Calculated properties

[vdW-DF2] MgScCu2 in Fm-3m, Cd substituting for Mg, 1 in 8: DOS within ~0.4 eV of EF = 0.663 states/eV per atom
[PET-OMat-S (machine-learned potential)] NiMoO4 (nickel molybdate) in Cmcm: lowest zone-center optical phonon frequency (negative if imaginary) = 104.3 cm-1
[HSE06 hybrid DFT] La2Ni3Ga2 in P21/m, neutral Va_La center (12-fold site), 28-atom host supercell, chemical potentials taken from the elemental phases (remark: doubtful: it includes the strain energy of another functional's geometry): ΔEf = 2.9 eV
[HSE06 hybrid DFT] Ga4N2PAs(010) surface in Cm, 7.1 Å slab: theoretical VBM–CBM gap = 1.6 eV
[BEEF-vdW] Mg2Au9Zn in P4/mmm (remark: doubtful): DOS within ~0.4 eV of EF = 0.276 states/eV per atom
[PET-OMAD-S (machine-learned potential)] Ba2AgIn2 in C2/m: G_VRH = 13.84 GPa, isotropic Young's modulus in the Voigt–Reuss–Hill (VRH) scheme = 36.07 GPa, Voigt-Reuss-Hill Poisson ratio ν_VRH = 0.303, longitudinal sound speed in the polycrystalline material = 2.753 km/s, speed of sound (shear waves, polycrystal) = 1.463 km/s, Debye temperature (elastic) = 154.2 K
[PBEsol+DMFT] Mn3Sn2S2 in R-3m, neutral Va_Sn center (6-fold site), 28 atoms/cell: largest local d moment surviving at long times in the paramagnet = 2.927 Bohr magnetons, max. instantaneous d moment = 3.253 Bohr magnetons
[DFT (PBEsol)] Nb12MoAl3 in Pmmm, Hg substituting for Al (site 1 of 2), 1 in 6: DOS within ~0.4 eV of EF = 0.969 states/eV per atom
[r2SCAN meta-GGA] Sr3Sn4Sb in I4/mcm, La_Sr center (11-fold site), 1 of 12 replaced: DOS within ~0.4 eV of EF = 0.423 states/eV per atom
[rVV10] InTe (indium monotelluride) in R-3m, two-dimensional structure, thickness of 2 layers: cleavage energy Ecl = 0.3 J/m²
[SG4] BaYCu2Ge2 in P-3m1, Rb_Ba center, 1 of 4 replaced: DOS within ~0.4 eV of EF = 0.404 states/eV per atom
[HSE06 hybrid DFT] KTaO3 (potassium tantalate) in Amm2: theoretical VBM–CBM gap = 3.5 eV; vs expt.: KTaO3 (Pm-3m): band gap = 3.4 eV
[r2SCAN meta-GGA] Mn4AlC2As in P-6m2, N_C center, 1 of 8 replaced: DOS within ~0.4 eV of EF = 0.430 states/eV per atom, spin polarization P close to the Fermi level = -19.74 %, total spin magnetic moment of the cell = 33.71 Bohr magnetons, maximum local spin moment = 2.350 Bohr magnetons
[r2SCAN meta-GGA] Sr3Al2Ge4 in C2/m, Tl substituting for Al, 1 in 6: substitutional energy = 1.0 eV
[r2SCAN meta-GGA] ordered Sn0.25Si0.25Ge0.5 in Pmc21: lattice parameter a = 4.121 Å, b-axis length = 8.272 Å, cell parameter along the c axis = 11.64 Å
[MVS] Y2RuCoSi2 in P-4m2: DOS within ~0.4 eV of EF = 0.555 states/eV per atom